Relaxed structures from a DFT study of Si substituting for Ni at the coincidence interface of Si-terminated NiSi2(111) with Ta-terminated WC-type TaN(0001)

They can include metastable forms and reference structures, such as a clean host or a free molecule. Learned potentials proposed many of the starting structures, and made any amorphous part.

A slab (N36Ni34Si71Ta48), relaxed in r2SCAN with the first 45 atoms held:
189
Lattice="9.52 3.2978 0 -7.616 6.5957 0 0 0 37.73" pbc="T T F"
N -1.901 5.497 13.609
N 4.792 1.668 13.718
N -0.963 2.733 13.705
N 0.956 4.913 13.718
N -4.764 6.067 13.705
N 5.685 6.612 13.718
N 0.023 7.691 13.705
N 0.003 0 13.788
N 1.926 2.192 13.76
N 6.664 3.868 13.76
N 3.811 4.398 13.818
N 2.843 7.133 13.76
Ta -2.244 3.912 15.079
Ta -0.357 5.992 15.079
Ta -3.102 6.586 15.079
Ta 6.405 2.235 15.177
Ta 0.641 3.232 15.177
Ta 4.386 7.726 15.177
Ta -1.255 1.158 15.26
Ta 3.573 2.709 15.299
Ta 5.392 5.036 15.299
Ta 2.468 5.448 15.299
Ta -5.982 7.107 15.26
Ta 1.534 8.226 15.26
Si 0.003 0 17.331
Si 5.538 3.339 17.341
Si 2.03 3.431 17.341
Si 3.864 6.423 17.341
Si -1.952 3.1 17.37
Si -3.952 6.74 17.37
Si 0.2 6.652 17.37
Ni -1.901 5.497 17.716
Ni 0.037 2.179 18.001
Ni -5.744 5.477 18.001
Ni 0.003 8.835 18.001
Ni 3.757 2.242 18.319
Ni 5.705 5.429 18.319
Ni 1.97 5.522 18.319
Si -3.797 4.417 18.76
Si -0.018 4.395 18.76
Si -1.888 7.679 18.76
Si 1.878 1.1 18.882
Si 7.633 4.373 18.882
Si 1.921 7.72 18.882
Si 3.811 4.398 19.055
Si -7.612 6.595 4.575
Ta 1.62 0.563 6.491
Ta -1.293 1.121 6.491
Ta 6.377 2.211 6.499
Ta 3.527 2.754 6.515
Ta 0.633 3.27 6.499
Ta -2.25 3.862 6.504
Ta -5.098 4.418 6.498
Ta 5.377 4.974 6.515
Ta 2.529 5.466 6.515
Ta -0.311 6.012 6.504
Ta -3.143 6.617 6.504
Ta 1.584 8.213 6.491
N 0.003 0.001 7.958
N 4.778 1.659 7.975
N 1.917 2.208 7.989
N -0.952 2.757 7.983
N -3.82 3.307 7.975
N 6.655 3.853 7.989
N 3.811 4.398 7.992
N 0.955 4.93 7.975
N -1.901 5.497 7.974
N -4.749 6.046 7.983
N 2.861 7.134 7.989
N -0.003 7.689 7.983
Ta 1.589 0.552 9.395
Ta -1.268 1.1 9.395
Ta 6.353 2.203 9.396
Ta 3.496 2.751 9.41
Ta 0.639 3.294 9.397
Ta -2.222 3.847 9.387
Ta -5.08 4.399 9.396
Ta 5.394 4.949 9.41
Ta 2.542 5.494 9.41
Ta -0.312 6.045 9.387
Ta -3.17 6.6 9.387
Ta 1.59 8.245 9.395
N 4.767 1.66 10.848
N -0.949 2.741 10.843
N 0.962 4.939 10.848
N -1.901 5.497 10.821
N -4.764 6.051 10.843
N 5.704 6.595 10.848
N 0.009 7.7 10.843
N 0.003 0.001 10.857
N 1.912 2.197 10.859
N 6.666 3.854 10.859
N 3.811 4.398 10.871
N 2.854 7.143 10.859
Ta 1.588 0.554 12.312
Ta 6.357 2.21 12.296
Ta 3.499 2.755 12.328
Ta 0.643 3.286 12.296
Ta -2.226 3.84 12.257
Ta 8.251 4.394 12.312
Ta 5.39 4.95 12.328
Ta 2.543 5.489 12.328
Ta -0.304 6.044 12.257
Ta -3.173 6.607 12.257
Ta 4.432 7.697 12.296
Ta 1.593 8.245 12.312
Si -1.901 5.497 20.215
Si 0.001 2.196 20.357
Si -5.711 5.499 20.357
Si 0.005 8.794 20.356
Si 3.802 2.221 20.545
Si 1.929 5.493 20.546
Si 5.7 5.476 20.546
Ni -3.799 4.438 21.145
Ni -0.038 4.381 21.149
Ni -1.868 7.668 21.149
Ni 1.873 1.079 21.218
Ni 7.651 4.376 21.22
Ni 1.904 7.733 21.221
Ni 3.808 4.396 21.386
Si -1.918 3.299 21.965
Si 1.872 3.286 21.999
Si 5.738 3.273 22
Si -7.613 6.595 22.037
Si -3.795 6.607 21.964
Si 0.007 6.578 21.971
Si 3.818 6.629 21.994
Si 1.894 1.086 23.547
Si -3.801 4.421 23.5
Si -0.022 4.387 23.505
Si -1.883 7.681 23.506
Si 3.807 4.398 23.642
Si 7.639 4.389 23.551
Si 1.897 7.712 23.551
Ni -1.923 3.295 24.302
Ni 1.872 3.287 24.331
Ni 5.734 3.282 24.333
Ni -3.797 6.611 24.301
Ni 0.005 6.576 24.315
Ni 3.813 6.63 24.32
Ni -7.608 6.594 24.379
Si -0.025 2.202 25.122
Si 3.803 2.2 25.101
Si -5.692 5.509 25.127
Si -1.914 5.489 25.102
Si 1.909 5.498 25.101
Si 5.705 5.502 25.107
Si 0.006 8.777 25.115
Si -1.915 3.3 26.642
Si -3.809 6.596 26.641
Si 1.887 3.294 26.666
Si 5.716 3.297 26.668
Si -7.611 6.592 26.692
Si -0.011 6.585 26.655
Si 3.809 6.608 26.655
Ni -0.014 2.199 27.443
Ni 3.801 2.203 27.421
Ni -1.925 5.485 27.435
Ni 1.9 5.497 27.421
Ni 5.706 5.51 27.438
Ni -0.001 8.781 27.433
Ni -5.689 5.494 27.46
Si 1.894 1.101 28.21
Si -0.009 4.404 28.206
Si 3.805 4.396 28.202
Si 7.6 4.391 28.207
Si -1.91 7.685 28.201
Si 1.911 7.698 28.206
Si -3.81 4.392 28.357
Si -0.024 2.195 29.813
Si 3.812 2.182 29.803
Si -5.595 5.439 29.847
Si -2.017 5.42 29.833
Si 1.907 5.508 29.802
Si 5.702 5.616 29.834
Si -0.003 8.785 29.791
Ni 1.904 1.091 30.484
Ni -0.018 4.398 30.479
Ni 3.809 4.404 30.476
Ni 7.574 4.399 30.483
Ni -1.902 7.653 30.477
Ni 1.931 7.716 30.481
Si -1.958 3.324 31.216
Si 1.9 3.3 31.204
Si 5.696 3.26 31.186
Si 9.494 3.318 31.189
Si -3.814 6.539 31.22
Si 0.03 6.602 31.19
Si 3.862 6.621 31.212
